Simulation summary

Q: What does DFT-r2SCAN give for an O interstitial defect (O$_{i}$) in TiSi$_{2}$ (space group Cmcm) (lowest-energy site, O coordinated by 2 Si and 2 Ti)?
A: The O LVM energy (lowest of 3 modes, fixed host) is 44 meV, the O LVM energy (middle of 3 modes, fixed host) is 65 meV and the ħω_max of the three O modes (fixed host) is 79 meV.

Task: estimate the DFT-r2SCAN result for O bound to a monovacancy in Zr (space group P6$_{3}$/mmc) (O coordinated by 5 Zr).
Answer: O LVM energy (lowest of 3 modes, fixed host) 45 meV, O LVM energy (middle of 3 modes, fixed host) 50 meV and ħω_max of the three O modes (fixed host) 52 meV

Q: What does DFT-r2SCAN give for O bound to a monovacancy in Ag (space group Fm$\bar{3}$m) (O coordinated by 4 Ag)?
A: The O LVM energy (lowest of 3 modes, fixed host) is 23 meV, the O LVM energy (middle of 3 modes, fixed host) is 28 meV and the ħω_max of the three O modes (fixed host) is 28 meV.

Q: What does DFT-r2SCAN give for O bound to the Si vacancy in RuSi (space group Pm$\bar{3}$m) (O coordinated by 1 Si)?
A: The O LVM energy (lowest of 3 modes, fixed host) is 38 meV, the O LVM energy (middle of 3 modes, fixed host) is 48 meV and the ħω_max of the three O modes (fixed host) is 81 meV.

Task: estimate the DFT-r2SCAN result for O bound to a monovacancy in Pt (space group Fm$\bar{3}$m) (O coordinated by 3 Pt) (remark: run without spin, though r2SCAN would give the crystal moments).
Answer: O LVM energy (lowest of 3 modes, fixed host) 48 meV, O LVM energy (middle of 3 modes, fixed host) 63 meV and ħω_max of the three O modes (fixed host) 63 meV

Q: What does DFT-r2SCAN give for an O interstitial defect (O$_{i}$) in CoAl (space group Pm$\bar{3}$m) (lowest-energy site, O coordinated by 2 Co and 4 Al) (remark: run without spin, though r2SCAN would give the crystal moments)?
A: The O LVM energy (lowest of 3 modes, fixed host) is 24 meV, the O LVM energy (middle of 3 modes, fixed host) is 24 meV and the ħω_max of the three O modes (fixed host) is 99 meV.

Task: estimate the DFT-r2SCAN result for interstitial O in IrSi (space group Pnma) (most stable site, O next to 1 Si and 3 Ir).
Answer: O LVM energy (lowest of 3 modes, fixed host) 55 meV, O LVM energy (middle of 3 modes, fixed host) 56 meV and ħω_max of the three O modes (fixed host) 82 meV

Task: estimate the DFT-r2SCAN result for an O interstitial defect (O$_{i}$) in TiAl (space group P4/mmm) (lowest-energy site, O coordinated by 1 Al and 4 Ti) (remark: run without spin, though r2SCAN would give the crystal moments).
Answer: O LVM energy (lowest of 3 modes, fixed host) 56 meV, O LVM energy (middle of 3 modes, fixed host) 56 meV and ħω_max of the three O modes (fixed host) 57 meV

Q: What does DFT-r2SCAN give for O diffusing interstitially in TiN (space group Fm$\bar{3}$m) (O surrounded by 1 N and 3 Ti at the rate-determining saddle point for three-dimensional diffusion)?
A: The ħω of O (softer of two modes perpendicular to the path, fixed host) is 75 meV and the energy ħω of the higher of the two O modes transverse to the diffusion path (frozen lattice) is 75 meV.